Computed values

Rb2LaPuSe4 (P2/m)
functional: r2SCAN+rVV10
calculated E$_g$ (direct): 0.88 eV
calculated energy gap including spin-orbit interaction: 0.62 eV

C$_{13}$H$_{12}$O$_3$ (P2$_1$)
functional: r2SCAN+rVV10
mean Bader charge on carbon atoms: 0.17 e
mean Bader charge on hydrogen atoms: 0.11 e
mean Bader charge on oxygen atoms: -1.18 e